First-principles data

gaseous SiClBr3, name: tribromochlorosilane
functional: binary-encounter-Bethe (BEB) theory on G0W0 levels//ωB97X-D3(BJ)
remark: not checked against measurements
total electron-impact ionization cross section at 100 eV: 17.2 Å²
total electron-impact ionization cross section at 200 eV: 12.9 Å²
total electron-impact ionization cross section at 500 eV: 7.19 Å²
total electron-impact ionization cross section at 1000 eV: 4.26 Å²

gaseous EtPO3H2, name: ethylphosphonic acid
functional: binary-encounter-Bethe (BEB) theory on G0W0 levels//ωB97X-D3(BJ)
remark: not checked against measurements
total electron-impact ionization cross section at 100 eV: 13.8 Å²
total electron-impact ionization cross section at 200 eV: 11.4 Å²
total electron-impact ionization cross section at 500 eV: 6.94 Å²
total electron-impact ionization cross section at 1000 eV: 4.26 Å²

gaseous MgCl(OH), name: chloro(hydroxo)magnesium
functional: binary-encounter-Bethe (BEB) theory on G0W0 levels//ωB97X-D3(BJ)
remark: not checked against measurements
total electron-impact ionization cross section at 100 eV: 7.88 Å²
total electron-impact ionization cross section at 200 eV: 6.14 Å²
total electron-impact ionization cross section at 500 eV: 3.56 Å²
total electron-impact ionization cross section at 1000 eV: 2.15 Å²

gaseous TaCl3(OiPr)2, name: trichlorodiisopropoxotantalum
functional: binary-encounter-Bethe (BEB) theory on Hartree-Fock orbitals with an ωB97M-V threshold
remark: not checked against measurements
total electron-impact ionization cross section at 100 eV: 29.7 Å²
total electron-impact ionization cross section at 200 eV: 23.9 Å²
total electron-impact ionization cross section at 500 eV: 14.2 Å²
total electron-impact ionization cross section at 1000 eV: 8.61 Å²

gaseous c-C4H6F2, name: 1,1-difluorocyclobutane
functional: binary-encounter-Bethe (BEB) theory on G0W0 levels//ωB97X-D3(BJ)
remark: not checked against measurements
total electron-impact ionization cross section at 100 eV: 11.6 Å²
total electron-impact ionization cross section at 200 eV: 9.84 Å²
total electron-impact ionization cross section at 500 eV: 6.09 Å²
total electron-impact ionization cross section at 1000 eV: 3.77 Å²

gaseous Hf(OH)4, name: tetrahydroxohafnium
functional: binary-encounter-Bethe (BEB) theory on G0W0 levels//ωB97X-D3(BJ)
remark: not checked against measurements
total electron-impact ionization cross section at 100 eV: 12.7 Å²
total electron-impact ionization cross section at 200 eV: 10.8 Å²
total electron-impact ionization cross section at 500 eV: 6.67 Å²
total electron-impact ionization cross section at 1000 eV: 4.13 Å²

gaseous SiF(NCO), name: fluoro(isocyanato)silicon
functional: binary-encounter-Bethe (BEB) theory on G0W0 levels//ωB97X-D3(BJ)
remark: not checked against measurements
total electron-impact ionization cross section at 100 eV: 8.45 Å²
total electron-impact ionization cross section at 200 eV: 7.13 Å²
total electron-impact ionization cross section at 500 eV: 4.41 Å²
total electron-impact ionization cross section at 1000 eV: 2.73 Å²

gaseous ZnEt(CF3), name: ethyl(trifluoromethyl)zinc
functional: binary-encounter-Bethe (BEB) theory on G0W0 levels//ωB97X-D3(BJ)
remark: not checked against measurements
total electron-impact ionization cross section at 100 eV: 13.8 Å²
total electron-impact ionization cross section at 200 eV: 12.2 Å²
total electron-impact ionization cross section at 500 eV: 7.95 Å²
total electron-impact ionization cross section at 1000 eV: 5.09 Å²

gaseous WCl5(OSiMe3), name: pentachloro(trimethylsiloxo)tungsten
functional: binary-encounter-Bethe (BEB) theory on G0W0 levels//ωB97X-D3(BJ)
remark: not checked against measurements
total electron-impact ionization cross section at 100 eV: 35.0 Å²
total electron-impact ionization cross section at 200 eV: 27.2 Å²
total electron-impact ionization cross section at 500 eV: 15.7 Å²
total electron-impact ionization cross section at 1000 eV: 9.45 Å²

gaseous tBuF, name: tert-butyl fluoride
functional: binary-encounter-Bethe (BEB) theory on G0W0 levels//ωB97X-D3(BJ)
remark: not checked against measurements
total electron-impact ionization cross section at 100 eV: 12.0 Å²
total electron-impact ionization cross section at 200 eV: 9.85 Å²
total electron-impact ionization cross section at 500 eV: 5.93 Å²
total electron-impact ionization cross section at 1000 eV: 3.63 Å²

gaseous LaCl2(NCO), name: dichloro(isocyanato)lanthanum
functional: binary-encounter-Bethe (BEB) theory on G0W0 levels//ωB97X-D3(BJ)
remark: not checked against measurements
total electron-impact ionization cross section at 100 eV: 16.4 Å²
total electron-impact ionization cross section at 200 eV: 13.0 Å²
total electron-impact ionization cross section at 500 eV: 7.60 Å²
total electron-impact ionization cross section at 1000 eV: 4.60 Å²

gaseous C2F5, name: pentafluoroethyl radical
functional: binary-encounter-Bethe (BEB) theory on G0W0 levels//ωB97X-D3(BJ)
remark: not checked against measurements
total electron-impact ionization cross section at 100 eV: 8.63 Å²
total electron-impact ionization cross section at 200 eV: 8.08 Å²
total electron-impact ionization cross section at 500 eV: 5.43 Å²
total electron-impact ionization cross section at 1000 eV: 3.48 Å²